| formula | symmetry | system | method | remark | result |
|---|---|---|---|---|---|
| Si3H8 adsorbed on Si-terminated tetragonal MoSi2(112) precovered with 3.6 (Cp) per nm² | - | slab area 1.65 × 10⁻¹⁴ cm² per cell | RPBE//rev-vdW-DF2 | the same calculation in rev-vdW-DF2 missed its lab check on clean surfaces; the search may have missed a lower arrangement of the layer; the clean surface's cell may differ in width | change in E_ads with respect to the pristine surface (positive = less strongly bound) 0.08 eV |
| Si–N scission reaction between F⁻ and a water-solvated silicon nitride cluster (SiF3-N(SiH3)2) | - | explicit solvation by 2 further H2O, 1 mol dm⁻³ etchant, by an associative mechanism | LC-ωPBE-D3(BJ)/SMD//B3LYP-D4 | this method missed its lab check; no saddle was found, so a constrained structure stands in for it | Gibbs free energy change at 25 °C from the separated reactants to transition state 1 (Si-F bond-forming step) 33.9 kJ/mol |
| AlN | - | S_N–Ca_Al complex, most stable configuration of each charge state | DD-r²SCAN | the pair may not be bound; not checked against measurements | (2+/+) level relative to the valence band maximum 0.73 eV; pressure coefficient of the energy separation from the VBM up to the (+2/+1) level -4 meV/GPa; pressure dependence of the (+2/+1) level depth below EC, d(EC − ET)/dP 48 meV/GPa |
| amorphous Ga-Zn oxide (Ga:Zn = 1:5) | - | O atom (bonded to 4 Zn; 2.85 Å from the defect) at interstitial H (charge -1; as a hydroxyl; nearest metals Zn at 2.4 Å, Zn at 2.6 Å, Zn at 2.7 Å, Zn at 2.7 Å and Zn at 2.7 Å) | LAK on r²SCAN geometries | such values missed their lab check; a learned potential made the glass; metals trap two of the electrons, and in HSE06 such forms are almost never as stable as charge +1; includes a lasting rearrangement of the glass | NQCC C_Q for ¹⁷O -1.75 MHz |
| MoO2Br2* → MoO2Br* + Br* over Si-terminated Mo3Si(110) in the presence of 7.4 CH3 per nm² | - | slab area 1.35 × 10⁻¹⁴ cm² per cell | r²SCAN+rVV10//rev-vdW-DF2 | the same calculation in rev-vdW-DF2 missed its lab check on clean surfaces' barriers; the surface itself rearranges; the layer rearranges into a higher form than its reference, and a lower one may exist; the layer has a lower arrangement that the search missed | activation barrier relative to the adsorbed reactant 0.82 eV |
| rearranged amorphous Al2O3 with F | - | one impact of a neutral 15 eV Ar atom, normal incidence, impact parameters 1.32 Å to F (0.7 Å above the surface) and 1.45 Å to Al (0.5 Å below), slab at 0 K, depth measured from the topmost host atom, positive inward | r²SCAN molecular dynamics | one trajectory, not a mean; a learned potential made the glass | change in potential energy ΔU at t = 47 fs 5.46 eV; change in potential energy ΔU at t = 59.9 fs 8.00 eV; change in potential energy ΔU at t = 100.2 fs 7.86 eV; change in potential energy ΔU at t = 136.2 fs 5.70 eV; change in potential energy ΔU at t = 154.2 fs 6.15 eV; change in potential energy ΔU at t = 190.2 fs 5.00 eV |
| V_Ga near the interface of an Al2O3 layer on the As-terminated In0.5Ga0.5As(001) surface | - | 5.4 Å into the In0.5Ga0.5As from interface 1, the upper As-terminated (001) face of In0.5Ga0.5As against Al2O3, at a site bonded to 4 As, Fermi level at the VBM of In0.5Ga0.5As, against α-Ga | DFT-HSE06 | one site in one model; the defect moves or rebonds away from this site; not converged with the cell's size; a hybrid's energy for a metal is a doubtful reference; not checked against measurements | defect formation energy in charge state 0 3.13 eV |
| CH3CH(CH3)OH(ads) → CH3CH(CH2)OH(ads) + H(ads) on Mo(110) at a CH2CHCHCH2 precoverage of 1.8 nm⁻² | - | slab area 1.12 × 10⁻¹⁴ cm² per cell | harmonic transition-state theory on RPBE//rev-vdW-DF2 | the layer has a lower arrangement that the search missed; any barrier to entering the layer is left out; may be too fast, as any rise to the separated fragments isn't counted | log10 of the reactive sticking probability at 300 °C, assuming no blocking by the layer -12.8 |
| a single Pd adatom at a close-packed step of Ni(100) | - | - | RPBE | - | step attachment energy at the ascending step edge, relative to the terrace (negative if bound to the step) -0.293 eV |
| SiH2Cl2* → SiH2Cl* + Cl* over Si-terminated CoSi2(111) in the presence of 3.6 CO per nm² | - | slab area 1.12 × 10⁻¹⁴ cm² per cell | RPBE//rev-vdW-DF2 | - | reverse activation barrier from the separately adsorbed products 1.16 eV; TS energy vs. gas-phase reactant 1.34 eV; ΔETS relative to the clean surface (gas-phase reference for both) 0.15 eV |
| the gas-phase oxygen transfer Pt(PF3)3 + N2O → PtO(PF3)3 + N2 | - | - | ωB97X-D3(BJ) | a species has a lower, rearranged form; a species is a high-lying triplet, not what would really form | ΔSr(T = 298 K, P = 1 bar) 23.3 J/(mol K); ΔZPE_rxn -10.1 kJ/mol |
| the gas-phase protolysis GeH3I + HI → GeH2I2 + H2 | - | - | PW6B95-D3(BJ)//ωB97X-D3(BJ) | - | enthalpy of reaction at 298 K -67.6 kJ/mol |
| amorphous Al2SiO5 network | - | reaction Si-O + HCl → Si-Cl + H-O of one molecule with one Si-O bond, representative scissile bond of 1.61 Å, attacked Si center 4-fold coordinated by O, departing O 2-fold by Si with a bond angle of 144° | r²SCAN on r²SCAN+rVV10 geometries | barely checked against measurements; a learned potential made the glass; other bonds change too; probably about 0.2 eV too low, to judge by coupled cluster on molecules; the search is unsure in glasses with a metal; includes a lasting rearrangement of the glass | ETS (vs. free gas + empty glass) 2.74 eV |
| a C vacancy near the interface of SiO2 on 4H-SiC(1-100) | - | 5.6 Å into the 4H-SiC from interface 2, at a site bonded to 4 Si | DFT-HSE06 | one site in one model | M_tot (spin) for charge state -2 0.00 Bohr magnetons; shortest Si-Si distance across the vacancy in charge state -2 2.42 Å |
| cubic Ru | Fm-3m, cubic | isotropic in-plane tensile strain, (111) orientation, out-of-plane lattice spacing optimized | DFT-r2SCAN | run without spin, though a magnetic state lies lower at the highest stress | effective elastic constant of the slowest sound wave at a biaxial strain of 2% 110.9 GPa |
| reaction Ru(Me-amd)2(CO)2* → Ru(CH3NC(CH3)NCH2)(Me-amd)(CO)2* + H* on Al/Ru-terminated RuAl(110) | - | Me-amd: N,N'-dimethylacetamidinate | rev-vdW-DF2 | this method missed its lab check | activation barrier relative to the adsorbed reactant 0.30 eV; TS energy vs. gas-phase reactant -3.99 eV |
| β-Si3N4(0001) with a mixed termination of 6.0 NH2 nm⁻² and 6.0 NH nm⁻² | - | etch step (*N)2(*NH)SiF + HF(g) → (*N)2SiF2···*NH2 (HF adding across the Si-N back bond (to *NH); biaxially strained by -2%), simulation box with 1.44 nm² in-plane area | HSE06-D3(BJ)//r²SCAN+rVV10 with a ωB97M-V cluster correction | r2SCAN+rVV10 missed its lab check on barriers; a lower path may exist | activation energy Ea with respect to the adsorbed reactant state 1.57 eV |
| gas-phase ion-pair formation e⁻ + AlMe2(iPr-amd) → AlMe2⁺ + iPr-amd⁻ + e⁻ | - | iPr-amd: N,N'-diisopropylacetamidinato | ωB97M-V//ωB97X-D3(BJ) | not checked against measurements | thermodynamic energy threshold E_thr at 0 K 9.42 eV |
| GaAs | - | N_As–Ga_As complex, charge 0, spin 1, about Cs symmetry, nucleus: As with 4 Ga at 2.45 to 2.47 Å, 4.02 Å from the atom with the most spin, mean of 2 alike, the lower in isotropic coupling's size of 2 such | PBEsol on HSE06 geometries | the ground state is unsure | ⁷⁵As nuclear quadrupole coupling constant 8.15 MHz; integrated spin magnetization in the atom's Voronoi volume 0.043 electrons |
| gas-phase ligand exchange CoCp2 + Al(CH3)3 → Co(CH3)Cp + Al(CH3)2Cp | - | - | r²SCAN-D4//ωB97X-D3(BJ) | not checked against measurements; spin-contaminated | relative enthalpy of the transition state at 298 K, doublet path, step 1/2, versus separated reactants 64.1 kJ/mol |
| polar orthorhombic (Pca21) HfO2 with Y on 6.25% of the cation sites and compensating vacancies on 1.56% of the O sites | - | (111) film at -1% biaxial strain, one quasi-random Hf30Y2O63 cell, uniform polarization reversal through the tetragonal structure | HSE06 on r²SCAN+rVV10 geometries | not checked against measurements | polarisation switching barrier 59.8 meV per formula unit |
| amorphous In-Ga-Zn oxide (In:Ga:Zn = 4:2:3) | - | O atom (bonded to 1 In, 1 Ga and 1 Zn; to 1 In, 2 Ga and 1 Zn without the defect; 2.73 Å from the defect) at an O vacancy holding two H (charge 0; as two H on metals; the missing O was bonded to 1 In, 1 Ga and 2 Zn; nearest metals Ga at 1.6 Å, Zn at 1.9 Å, In at 2.5 Å, Zn at 2.7 Å and Zn at 3.4 Å) | HSE06 on r²SCAN geometries | such values missed their lab check; a learned potential made the glass | NQCC C_Q for ¹⁷O 4.73 MHz |
| α-Fe | - | Ir_Fe | RPBE | this method missed its lab check | ΔE^f (hydrostatic, ΔV/V0 = -1.5%) 114 meV; ΔE^f (hydrostatic, ΔV/V0 = +1.5%) -108 meV; E_f(ε) − E_f(0) for biaxial strain ε = -2% in the (110) plane 196 meV; E_f(ε) − E_f(0) for biaxial strain ε = +2% in the (110) plane -137 meV; change in defect formation energy at -1% strain under uniaxial stress along [100] 23 meV; change in defect formation energy at +1% strain under uniaxial stress along [100] -22 meV |
| chd adsorbed on Rh(111) precovered with 6.0 Cl per nm² | - | 1.01 nm² cell, chd: 1,3-cyclohexadiene | rev-vdW-DF2 | - | q_Bader(ads) 0.02 e; adsorbate-induced work function change -0.36 eV; maximum harmonic vibrational wavenumber of the adsorbate 3064 cm^-1 |